Calculated properties

1. Mo2Co2Ni (I4/mmm), +2.25% biaxial strain in the (110) plane: GGA-PBEsol magnetic moment 0.55 μ_B/atom